Computed values

Crystal  System  Theory  Remark  Result
indium zinc oxide (amorphous, 2 In per 1 Zn)  O atom (neighbours In at 2.04 Å (which has 4 O), In at 2.11 Å (6 O), In at 2.20 Å (5 O); 2.5 Å from the defect) at interstitial H (charge -1; as H on metal; nearest metals In at 1.8 Å, In at 1.8 Å, In at 3.2 Å, In at 3.5 Å and In at 3.6 Å)  HSE06 ΔSCF on r2SCAN geometries  not checked against measurements; a learned potential made the glass; usually not the lowest form at this charge; includes a lasting rearrangement of the glass; without the cell's charged background, about 0.2 eV higher per unit of positive charge  E_B(O 1s) − ⟨E_B(O 1s, defect-free film)⟩ -0.55 eV
HfO2 on InGaZnO4 (both amorphous)  O atom (bonded to 1 Ga at 1.91 Å, 2 Zn at 2.02 to 2.16 Å and 1 Sn at 2.15 Å; bonded to the added Sn; 1.7 Å into the amorphous InGaZnO4 from the interface) at Sn on Ga's site (charge +1; 3.3 Å into the amorphous InGaZnO4 from the interface) in a stack  r2SCAN ΔSCF on HSE06 geometries  atoms' shifts narrowly missed their lab check; one small model of the interface; includes a wider rearrangement of the stack  change in the same atom's O 1s binding energy on introducing the defect 0.94 eV
amorphous In-Zn oxide (In:Zn = 1:3)  O atom (neighbours Zn at 2.00 Å (which has 4 O), Zn at 2.00 Å (4 O), Zn at 2.09 Å (4 O), In at 2.16 Å (5 O); 3.21 Å from the defect) at an O vacancy (charge 0; the missing O was bonded to 2 In and 2 Zn; nearest metals In at 1.5 Å, In at 2.0 Å, Zn at 2.5 Å, Zn at 2.9 Å and Zn at 3.0 Å)  LAK ΔSCF on r2SCAN geometries  not checked against measurements; a learned potential made the glass; includes a lasting rearrangement of the glass  E_B(O 1s) − ⟨E_B(O 1s, defect-free film)⟩ 0.83 eV
indium gallium oxide (amorphous, 1 In per 1 Ga)  O atom (neighbours Ga at 1.82 Å (which has 4 O), Ga at 2.05 Å (5 O), In at 2.19 Å (5 O); 2.48 Å from the defect) at an O vacancy with one H 3.3 Å away (charge -1; as H on metal; the missing O was bonded to 1 In and 2 Ga; the metals nearest to the vacant site are In at 1.5 Å, Ga at 1.7 Å, Ga at 2.7 Å, Ga at 3.5 Å and In at 3.7 Å)  HSE06 ΔSCF on r2SCAN geometries  not checked against measurements; a learned potential made the glass; metals trap two of the electrons, and in HSE06 such forms are almost never as stable as charge +1; without the cell's charged background, about 0.2 eV higher per unit of positive charge  E_B(O 1s) − ⟨E_B(O 1s, defect-free film)⟩ -0.63 eV
indium gallium oxide (amorphous, 2 In per 1 Ga)  O atom (of a hydroxyl; neighbours In at 2.17 Å (which has 6 O), In at 2.29 Å (5 O), In at 2.38 Å (6 O); H at 0.985 Å; 0.98 Å from the defect) at interstitial H (charge -1; as a hydroxyl; nearest metals In at 2.4 Å, Ga at 2.4 Å, In at 2.6 Å, In at 2.6 Å and In at 3.1 Å)  HSE06 ΔSCF on r2SCAN geometries  a learned potential made the glass; metals trap two of the electrons, and in HSE06 such forms are almost never as stable as charge +1; includes a lasting rearrangement of the glass; without the cell's charged background, about 0.2 eV higher per unit of positive charge  E_B(O 1s) − ⟨E_B(O 1s, defect-free film)⟩ 1.47 eV
indium zinc oxide (amorphous, 1 In per 1 Zn)  O atom (of those within 4 Å) whose 1s level changes most at an O vacancy holding one H (charge +1)  r2SCAN ΔSCF  not checked against measurements; a learned potential made the glass; without the cell's charged background, about 0.2 eV higher per unit of positive charge; some sites aren't minima in HSE06; some sites include a lasting rearrangement of the glass  mean shift in O 1s core-electron binding energy (ΔCEBE) across 21 sites, measured from the oxygen average in the defect-free film 0.07 eV; ΔBE(O 1s) relative to the O mean in the defect-free film (min of 21 sites) -0.44 eV; maximum ΔE_B(O 1s) over 21 sites, referenced to the mean for O in the defect-free film 0.38 eV; chemical shift of the O 1s binding energy with respect to its average in the defect-free film, averaged over the 7 O atoms bound to 2 In and 2 Zn 0.06 eV; chemical shift of the O 1s binding energy with respect to its average in the defect-free film, averaged over the 7 O atoms bound to 3 In and 1 Zn 0.21 eV; chemical shift of the O 1s binding energy with respect to its average in the defect-free film, averaged over the 3 O atoms bound to 1 In and 3 Zn 0.15 eV
non-crystalline In–Ga–Zn oxide with [In]:[Ga]:[Zn] = 1:3:6  O atom (neighbours Ga at 1.84 Å (which has 4 O), Zn at 1.91 Å (4 O), Zn at 2.07 Å (4 O); 2.6 Å from the defect) at interstitial H (charge -1; as H on metal; nearest metals Zn at 1.6 Å, Zn at 1.8 Å, Ga at 2.5 Å, Zn at 3.1 Å and Zn at 3.3 Å)  LAK ΔSCF on r2SCAN geometries  not checked against measurements; a learned potential made the glass; usually not the lowest form at this charge; without the cell's charged background, about 0.2 eV higher per unit of positive charge  E_B(O 1s) − ⟨E_B(O 1s, defect-free film)⟩ -0.47 eV
non-crystalline In–Ga–Zn oxide with [In]:[Ga]:[Zn] = 5:1:3  O atom (neighbours Zn at 1.97 Å (which has 4 O), Zn at 2.10 Å (5 O), In at 2.10 Å (6 O), In at 2.15 Å (5 O)), defect-free, quenched sample 6  LAK ΔSCF on r2SCAN geometries  not checked against measurements; a learned potential made the glass  E_B(O 1s) − ⟨E_B(O 1s, defect-free film)⟩ -0.07 eV
H-terminated Si(111) (one H per top-layer Si atom)  O atom (in ClOS; bonded to S, and to Si of the surface) of reacted SOCl2 (split into ClOS (on Si) and Cl (on Si)), coverage 0.87 per nm²  r2SCAN ΔSCF on r2SCAN+rVV10 geometries  not checked against measurements; other products may be lower  chemical shift ΔE_b of the oxygen 1s binding energy relative to oxygen bonded to sulfur in SOCl2 vapour -2.40 eV; O 1s CLS in the initial-state approximation, relative to O bonded to S in isolated SOCl2 molecules -0.53 eV; screening contribution to the O 1s binding energy shift with respect to O bound to S in gaseous SOCl2 -1.87 eV
HfO2 on InGa3Zn2O8 (both amorphous)  O atom (bonded to 1 H at 0.97 Å, 1 Zn at 2.02 Å, 1 In at 2.18 Å and 1 Hf at 2.30 Å; bonded to the added H; 0.1 Å into the amorphous InGa3Zn2O8 from the interface) at a Ga vacancy with added H (charge +1; spin moment 1 μB; 1.4 Å into the amorphous InGa3Zn2O8 from the interface) in a stack  HSE06 ΔSCF  atoms' shifts narrowly missed their lab check; one small model of the interface; the mean of any spin-split line; includes a wider rearrangement of the stack; atoms move off their sites; the passivant doesn't stay bonded at the defect  change in the same atom's O 1s binding energy on introducing the defect 2.31 eV
α-cristobalite SiO2(101) bearing 4.9 Si-H bonds per nm²  O atom (in HO2; bonded to H and O) of reacted O2 (turned into HO2 (with H from the slab, on Si)), coverage 0.61 per nm²  r2SCAN ΔSCF on r2SCAN+rVV10 geometries  not checked against measurements; other products may be lower; less sure, as electrons probably drifted into a level that the hole pulls down  O 1s binding energy shift relative to O bonded to 2 H in gas-phase H2O -0.15 eV; final-state component ΔE_final of the O 1s shift from O bonded to 2 H in H2O gas -2.28 eV
bixbyite In2O3  silicon on the indium site complexed with zinc on the indium site, charge 0, on the In site with 6 O at 2.13 to 2.23 Å, atom: O with 1 Si at 1.65 Å and 2 In at 2.33 Å, 1.7 Å from the defect  HSE06 ΔSCF on r2SCAN geometries  such values missed their lab check  E_B(O 1s) − E_B(O 1s, perfect crystal) 0.13 eV